Calculated properties

With HISS, we obtain for missing O atom with 2 F atoms added, near the boundary of amorphous Al2O3 on amorphous SiO2 (distance from interface 1 into the amorphous SiO2: 1.7 Å) (remark: one site in one model; shallow levels aren't counted; includes a wider rearrangement of the stack; its depth differs with its charge) a stable charge with the Fermi level at the VBM of amorphous Al2O3 of 2 e and a stable charge with the Fermi level at the CBM of amorphous Al2O3 of 0.00 e. With transition-state theory with Eckart tunneling on r²SCAN-D4//ωB97X-D3(BJ), we obtain for the ligand-exchange pathway from GeCl3CH3 + Al(CH3)3 to GeCl2(CH3)2 + Al(CH3)2Cl in the gas phase (remark: not checked against measurements) a log10 of the rate constant in cm³ molecule⁻¹ s⁻¹ (100 °C, high-pressure limit) of -22.6, a log10 of the rate constant in cm³ molecule⁻¹ s⁻¹ (200 °C, high-pressure limit) of -21.1, a log10 of the rate constant in cm³ molecule⁻¹ s⁻¹ (300 °C, high-pressure limit) of -20.1 and a log10 of the rate constant in cm³ molecule⁻¹ s⁻¹ (400 °C, high-pressure limit) of -19.4. With RPBE on rescaled r²SCAN geometries, we obtain for the Al_W-O_i pair in wolfram in Im-3m (108-atom host supercell) (remark: not checked against measurements; the interaction reaches far, so further shells and periodic images may matter; only an order of magnitude, with no vibrational entropy) a log10 of the equilibrium pairing constant (the pairs' concentration over the product of the lone atoms', all per host atom, in dilute solution at 100 °C) of 17.3 and a log10 of the equilibrium pairing constant (the pairs' concentration over the product of the lone atoms', all per host atom, in dilute solution at 400 °C) of 9.6. With G0W0@ωB97X-D3(BJ)//ωB97X-D3(BJ), we obtain for gaseous PMe2(SMe) (name: (methanethiolato)dimethylphosphine) (remark: not checked against measurements) a binding energy of occupied level 10 (counted from the highest, with levels of like energy grouped) of 20.6 eV, a binding energy of occupied level 11 (counted from the highest, with levels of like energy grouped) of 22.4 eV, a binding energy of occupied level 12 (counted from the highest, with levels of like energy grouped) of 23.5 eV and a binding energy of occupied level 13 (counted from the highest, with levels of like energy grouped) of 24.5 eV. Calculations on an ordered monolayer of the carboxylic acid C12H24O3 (R-COOH → RCOO* + ½ H2, R = 11-hydroxyundecyl) on clean RuAl(110) surface with r²SCAN+rVV10 on rev-vdW-DF2 geometries (remark: this kind of calculation missed its lab check; r2SCAN+rVV10's magnetism here may be an artefact) yield a packing density with the lowest energy per molecule (out of 3.19, 3.99 and 5.32) of 5.32 molecules/nm². Calculations on H3PO4-mediated hydrolytic rupture of the Si-H bond in Si(OSiH3)(SiH3)2-H (aq), a cluster model of the native oxide on Si (extra explicit waters: 3, etchant: 1 M, mechanism: associative) with ωB97M-V/C-PCM//B3LYP-D4 (remark: this method missed its lab check) yield a Gibbs energy barrier at 25 °C (largest rise from the reactants or any minimum reached first) of 115.3 kJ/mol and a log10 of the Eyring rate per bond in s⁻¹ (25 °C, 1 mol/L of etchant) of -7.4. Calculations on an O atom (bonded to 3 In and 1 Ga; 2.46 Å from the defect) at an O vacancy (charge +2; the missing O was bonded to 1 In, 1 Ga and 2 Zn; nearest metals Ga at 2.3 Å, Zn at 2.3 Å, Zn at 2.5 Å, In at 2.6 Å and Zn at 3.1 Å) in amorphous phase of In-Ga-Zn-O with 3:2:1 cation stoichiometry with r²SCAN (remark: such values missed their lab check; a learned potential made the glass; the sign means little, as η is near 1) yield a quadrupole coupling C_Q of ¹⁷O of 3.39 MHz and a field-gradient asymmetry η of 0.90. Calculations on the band of the Ga-O stretch of O bonded to Ga and Si (mixed with the Si-O stretch of O bonded to Ga and Si; one mode per cell) at the reacting site before the step O-SiH3* + H2O → O-SiH2(OH)* + H2 (earlier: SiH3(NiPr2) binds at O-H and loses NiPr2 as HNiPr2) on amorphous InGaZnO4 surface carrying 6.9 × 10¹⁴ OH/cm² (1.2 nm² per periodic cell) with r²SCAN+rVV10 (remark: such values missed their lab check in r2SCAN+rVV10; one small patch, and a learned potential made the glass) yield a harmonic wavenumber of 519 cm-1 and a harmonic wavenumber with D in place of H of 477 cm-1. With r²SCAN, we obtain for an O atom (bonded to 4 Zn; 3.83 Å from the defect) at an O vacancy (charge +2; the missing O was bonded to 4 Zn; nearest metals Zn at 2.1 Å, Zn at 2.4 Å, Zn at 2.5 Å, Zn at 3.1 Å and Zn at 3.2 Å) in amorphous indium zinc oxide with an atomic In:Zn ratio of 1:5 (remark: not checked against measurements; a learned potential made the glass; includes a lasting rearrangement of the glass; without the cell's charged background, about 0.2 eV higher per unit of positive charge; with the core hole its sign may differ) an initial-state O 1s binding-energy shift (relative to its element's mean in the defect-free film) of -0.17 eV and an initial-state O 1s binding-energy shift (relative to the same atom without the defect) of -0.16 eV. Calculations on the gas-phase ligand exchange Hf(N(CH3)2)4 + AlH(CH3)2 → HfH(N(CH3)2)3 + Al(N(CH3)2)(CH3)2 with collision-limit rate theory on PW6B95-D3(BJ)//ωB97X-D3(BJ) (remark: not checked against measurements; no saddle was found, and the real rate may be far lower; the pair may be trapped as a complex) yield a log10 of an upper bound on the rate constant in cm³ molecule⁻¹ s⁻¹ (100 °C, high-pressure limit) of -10.0, a log10 of an upper bound on the rate constant in cm³ molecule⁻¹ s⁻¹ (200 °C, high-pressure limit) of -9.9, a log10 of an upper bound on the rate constant in cm³ molecule⁻¹ s⁻¹ (300 °C, high-pressure limit) of -9.9 and a log10 of an upper bound on the rate constant in cm³ molecule⁻¹ s⁻¹ (400 °C, high-pressure limit) of -9.8. Calculations on an N atom (bonded to 2 C and Ta; N-C 1.45 to 1.47 Å, N-Ta 2.06 Å) of intact adsorbed Ta(NMe2)5 on adsorbate-free Ir(111) (0.98 nm⁻² coverage) with PBEsol ΔSCF on r²SCAN+rVV10 geometries (remark: not checked against measurements; partly dissociated, with a bond stretched by over 18%) yield a core-level N 1s binding-energy shift (relative to N bonded to 2 C and Ta in gaseous Ta(NMe2)5, a mean over 5 such atoms, after adding the adsorbate-free surface's work function) of 0.52 eV. With RPBE//r²SCAN+rVV10, we obtain for the reaction O-H* + O-Pd(hfac)* → (O)2Pd* + Hhfac (later ligand exchange; following O-H* + Pd(hfac)2 → O-Pd(hfac)* + Hhfac; the grafted Pd is bonded to one O and one OH of the surface) on non-crystalline SiO2 bearing 4.1 surface OH groups per nm² (A_cell = 1.45 nm²) (remark: not checked against measurements; may be largely strain; one patch of a glass that a learned potential made) a reaction energy (to the separated products) of 2.09 eV, a reaction energy (to the adsorbed products, before desorption) of 1.58 eV and a desorption energy of the gaseous product of 0.52 eV. Calculations on the Ti–Sc complex (TiHf–ScHf) in hafnium zirconate in Pc (polar orthorhombic phase, Hf and Zr in alternate (001) planes, charge 0, spin 1/2, about C1 symmetry, nucleus: Zr with 7 O at 2.02 to 2.29 Å, 2.28 Å from the atom with the most spin) with PBEsol on HSE06 geometries (remark: hardly checked against measurements for such a metal; a lower, rearranged state exists; the isotropic part is numerically unsure by about 3 MHz; the isotropic part lacks core polarization) yield an isotropic ⁹¹Zr hyperfine coupling a of 5.36 MHz. With r²SCAN ΔSCF, we obtain for the O atom (of those within 4 Å) whose 1s level changes most at interstitial H (charge -1) in amorphous phase of In-Ga-Zn-O with 2:1:2 cation stoichiometry (remark: not checked against measurements; a learned potential made the glass; some sites aren't minima in HSE06; some sites include a lasting rearrangement of the glass; most sites probably have a lower form) a scatter (1σ) of the core-level O 1s binding-energy shift (over 28 sites) of 0.41 eV. With PBEsol on r²SCAN geometries, we obtain for Li diffusion via vacancies in titanium monosilicide in Pnma (substituting for Si, with an Si vacancy partner, cell setting b < c < a) (remark: not checked against measurements) a solute-vacancy binding energy (positive if they attract) of -0.04 eV. With r²SCAN+rVV10//rev-vdW-DF2, we obtain for N2H4 on the COD-covered Ru(0001) surface (1.3 COD nm⁻²) (1.59 nm² cell, cod: 1,5-cyclooctadiene) (remark: the same calculation in rev-vdW-DF2 missed its lab check on clean surfaces; the clean surface's cell may differ in width) a change in adsorption energy from the clean surface (positive if weaker) of 0.47 eV.